First-principles data

At the HSE06 level, intermetallic SrLi2Ni (Cmcm) shows an elastic Debye temperature θ_D of 258.3 K.

According to r²SCAN, Ca2Zn4AlGa3 (C222) has an elastic Debye temperature θ_D of 332.8 K.

At the PBEsol level, Ac2HfN2O2 (I4/mmm) shows an elastic Debye temperature θ_D of 373.3 K.

According to HSE06, CsPH (P1) has an elastic Debye temperature θ_D of 115.9 K.

According to GFN1-xTB (tight binding), tungsten tin platinum sulfide (WSnPt2S8) (C2/m) has an elastic Debye temperature θ_D of 163.5 K.

According to HSE06, Mg6S5Se (C2/m) has an elastic Debye temperature θ_D of 538.1 K.

According to PET-OMAD-S (machine-learned potential), Sn5Ge6C (Pm) has an elastic Debye temperature θ_D of 231.5 K.

According to PBEsol, zirconium tungsten carbide (ZrW2C2) (Immm) has an elastic Debye temperature θ_D of 444.4 K.

According to r²SCAN, thallium rhodium selenide (TlRhSe2) (R-3m) has an elastic Debye temperature θ_D of 192.9 K.

At the PBEsol level, SrCu2S2 (I4/mmm) shows an elastic Debye temperature θ_D of 309.6 K.

At the r²SCAN level, gallium tantalum niobium oxide (Ga2TaNbO8) (Cmmm) (at 6 gigapascals) shows an elastic Debye temperature θ_D of 592.1 K.

At the r²SCAN level, silver sulfide (AgS) (C2/c) shows an elastic Debye temperature θ_D of 195.4 K.

According to PBEsol, intermetallic TaCoPtAl5 (Pmm2) has an elastic Debye temperature θ_D of 431.5 K.

At the PBEsol level, ScZn2SbO6 (R3) shows an elastic Debye temperature θ_D of 542.8 K.

According to r²SCAN, lead cadmium tin sulfide (Pb2CdSnS4) (R-3m) has an elastic Debye temperature θ_D of 231.4 K.

According to LDA, intermetallic Zr2ZnAl (P4/mmm) has an elastic Debye temperature θ_D of 355.3 K.